Calculated properties

With r2SCAN, we obtain for CaLa2Rh2 [P4/mbm] an energy of formation of -0.6 eV/atom.

With r2SCAN+U, we obtain for CuCr3(PO4)4 [Pm] an energy of formation of -2.3 eV/atom.

Calculations on MgZrZn10 [Pmmm] with r2SCAN yield an energy of formation of -0.1 eV/atom.

Calculations on Na3Bi2Cl9 [P321] with r2SCAN+rVV10 yield an energy of formation of -1.6 eV/atom.

Calculations on CrTc2O8 [C2/m] with r2SCAN+rVV10 yield an energy of formation of -1.7 eV/atom.

With r2SCAN, we obtain for Y2Ru5Ga9 [I4/mmm] an energy of formation of -0.6 eV/atom.

Calculations on PtHg [P4/mmm] with r2SCAN yield an energy of formation of 0.0 eV/atom.

With r2SCAN, we obtain for NiZnAl4 [I41/amd] an energy of formation of -0.3 eV/atom.

With r2SCAN, we obtain for CoCrSe3 [Cmc21] an energy of formation of -0.5 eV/atom.

Calculations on KMn5S8 [P-1] with r2SCAN yield an energy of formation of -1.0 eV/atom.

With r2SCAN+rVV10, we obtain for SbN2Se2 [C2/m] an energy of formation of -0.1 eV/atom.

Calculations on LaAu2Ga2 [I4/mmm] with r2SCAN yield an energy of formation of -0.7 eV/atom.